vdW-DF3-opt2 predicts that trigonal ZrCo2Sb2 (space group P-3m1) (under 6 GPa) has a density of states within about 0.2 eV of the Fermi level of 0.749 states/eV per atom.
HSE06 hybrid DFT gives rhombohedral AuSnBi (space group R-3m) a density of states within about 0.2 eV of the Fermi level of 0.382 states/eV per atom.
r2SCAN meta-GGA gives Mn4Pt2ZnCu (space group C222) a density of states within about 0.2 eV of the Fermi level of 0.318 states/eV per atom and a largest spin moment on one atom of 4.005 μB.
HSE06 hybrid DFT gives orthorhombic Hf4TiMo (space group Amm2) (under 2 GPa) a density of states within about 0.2 eV of the Fermi level of 0.743 states/eV per atom.
r2SCAN-L predicts that rhombohedral Ta (space group R-3m) has a density of states within about 0.2 eV of the Fermi level of 1.344 states/eV per atom and a mean Fermi velocity of 3.628 10⁵ m/s.
DFT (PBEsol) gives PuOs2Si2 (space group I4/mmm) a density of states within about 0.2 eV of the Fermi level of 2.060 states/eV per atom, a spin polarisation near the Fermi level of 72.21 % and a largest spin moment on one atom of 4.783 μB.
HSE06 hybrid DFT predicts that trigonal CoRhAl (space group P3m1) has a density of states within about 0.2 eV of the Fermi level of 0.325 states/eV per atom, a spin polarisation near the Fermi level of 12.09 % and a largest spin moment on one atom of 2.265 μB.
r2SCAN meta-GGA predicts that MgY2 (space group I4/mmm) (+2.25% biaxial strain in the (100) plane) has a density of states within about 0.2 eV of the Fermi level of 1.359 states/eV per atom, a mean Fermi velocity of 2.209 10⁵ m/s, an energy relative to the unstrained cell of 6.014 meV/atom and a mean in-plane stress, positive in tension of 1.369 GPa.
r2SCAN meta-GGA predicts that tetragonal CoPtNi2Si4 (space group I4mm) ((001) plane strained biaxially by +2.4%) has a density of states within about 0.2 eV of the Fermi level of 0.309 states/eV per atom, an energy relative to the unstrained cell of 12.47 meV/atom and a mean in-plane stress, positive in tension of 6.466 GPa.
HSE06 hybrid DFT predicts that cubic ZrPdAuIn (space group F-43m) ((111) plane strained biaxially by +1%) has a density of states within about 0.2 eV of the Fermi level of 0.325 states/eV per atom and a mean Fermi velocity of 7.733 10⁵ m/s.
r2SCAN meta-GGA predicts that cubic Zr2Pt6B (space group Fm-3m) has a density of states within about 0.2 eV of the Fermi level of 1.066 states/eV per atom.
vdW-DF gives tetragonal Zr2CuAu3 (space group P4mm) a density of states within about 0.2 eV of the Fermi level of 0.551 states/eV per atom.
SG4 gives orthorhombic Ta4IrCu3 (space group Pmmm) (uniaxially strained by +0.75% along [010]) a density of states within about 0.2 eV of the Fermi level of 0.740 states/eV per atom, an energy relative to the unstrained cell of 0.226 meV/atom and a uniaxial stress, positive in tension of 0.793 GPa.
DFT (PBEsol) gives orthorhombic Rh5Cu2 (space group Immm) (in the Co5Cu2 lattice) a density of states within about 0.2 eV of the Fermi level of 0.940 states/eV per atom.
r2SCAN meta-GGA gives tetragonal AgCuBi (space group I4/mmm) ([100] axis strained by +2.4%, remaining dimensions unchanged) a density of states within about 0.2 eV of the Fermi level of 0.431 states/eV per atom, an energy relative to the unstrained cell of 3.450 meV/atom and a uniaxial stress, positive in tension of 2.352 GPa.
HSE06+D3(BJ) predicts that rhombohedral SbS2H (space group R3m) has a density of states within about 0.2 eV of the Fermi level of 0.497 states/eV per atom and a mean Fermi velocity of 4.996 10⁵ m/s.
HSE06 hybrid DFT gives orthorhombic La2Sc2HfZrPt4 (space group C222) a density of states within about 0.2 eV of the Fermi level of 0.632 states/eV per atom.
r2SCAN meta-GGA predicts that V2IrRh (space group Cmmm) (+5.4% shear strain between [100] and [001]) has a density of states within about 0.2 eV of the Fermi level of 0.570 states/eV per atom, an energy relative to the unstrained cell of 9.523 meV/atom and a shear stress of 4.162 GPa.
PBEsol+SOC gives MnIrNiAl (space group Pmmm) a density of states within about 0.2 eV of the Fermi level of 0.463 states/eV per atom, a largest spin moment on one atom of 3.390 μB and a largest orbital moment on one atom, in size of 0.033 μB.
DFT (PBEsol) gives orthorhombic Sn5C4O (space group Immm) ((001) plane strained biaxially by +3%) a density of states within about 0.2 eV of the Fermi level of 0.171 states/eV per atom, an energy relative to the unstrained cell of 23.64 meV/atom and a mean in-plane stress, positive in tension of 8.763 GPa.
r2SCAN meta-GGA gives orthorhombic Y4Pt3Ga (space group Pmm2) a density of states within about 0.2 eV of the Fermi level of 0.660 states/eV per atom.
r2SCAN meta-GGA predicts that monoclinic HfNiSi3 (space group P2/m) has a density of states within about 0.2 eV of the Fermi level of 0.170 states/eV per atom.
r2SCAN meta-GGA predicts that tetragonal NiPd5Si3 (space group I-4m2) (uniaxially strained by -1.5% along [100]) has a density of states within about 0.2 eV of the Fermi level of 0.503 states/eV per atom, an energy relative to the unstrained cell of 1.336 meV/atom and a uniaxial stress, positive in tension of -0.375 GPa.
PBEsol+SOC predicts that rhombohedral CoCrF6 (space group R-3) has a density of states within about 0.2 eV of the Fermi level of 0.717 states/eV per atom, a largest spin moment on one atom of 2.888 μB and a largest orbital moment on one atom, in size of 0.226 μB.
LDA+SOC predicts that tetragonal HfTiMoPd (space group P4mm) ((001) plane strained biaxially by +2.4%) has a density of states within about 0.2 eV of the Fermi level of 0.720 states/eV per atom and a mean Fermi velocity of 3.438 10⁵ m/s.
TASK predicts that tetragonal Np2Rh2Sn (space group P4/mbm) (uniaxially strained by +1% along [001]) has a density of states within about 0.2 eV of the Fermi level of 1.089 states/eV per atom, a spin polarisation near the Fermi level of 69.46 % and a largest spin moment on one atom of 3.864 μB.
DFT (PBEsol) predicts that Cd5STe4 (space group R-3m) has a density of states within about 0.2 eV of the Fermi level of 0.365 states/eV per atom.
r2SCAN+rVV10 gives cubic NbFe2 (space group Fd-3m) (in the LuFe2 lattice) a density of states within about 0.2 eV of the Fermi level of 1.070 states/eV per atom, a spin polarisation near the Fermi level of 45.97 % and a largest spin moment on one atom of 2.572 μB.
HSE06 hybrid DFT predicts that hexagonal VC (space group P-6m2) has a density of states within about 0.2 eV of the Fermi level of 0.195 states/eV per atom, a spin polarisation near the Fermi level of 15.69 %, a shear modulus (Hill average) of 180.1 GPa, a Young's modulus (Hill average) of 451.6 GPa, an elastic constant C11 of 535.8 GPa and an elastic constant C12 of 161.7 GPa. Experimentally, VC (Fm-3m) has a shear modulus of 157 GPa (298 K) and a Young's modulus of 422 GPa.
HSE06 hybrid DFT predicts that tetragonal MgMn2B2 (space group I4/mmm) (remark: doubtful: it relaxed to a cell whose proportions differ from the given one's by over 8%) has a density of states within about 0.2 eV of the Fermi level of 0.412 states/eV per atom, a spin polarisation near the Fermi level of -43.22 %, a shear modulus (Hill average) of 58.82 GPa, a Young's modulus (Hill average) of 141.7 GPa, an elastic constant C11 of 146.4 GPa and an elastic constant C12 of 92.15 GPa.
WC gives rhombohedral In4C3 (space group R-3m) a density of states within about 0.2 eV of the Fermi level of 0.054 states/eV per atom.
r2SCAN meta-GGA predicts that trigonal Hf2TiW3C2 (space group P3m1) ((0001) plane strained biaxially by +2.25%) has a density of states within about 0.2 eV of the Fermi level of 0.879 states/eV per atom, an energy relative to the unstrained cell of 17.18 meV/atom and a mean in-plane stress, positive in tension of 8.181 GPa.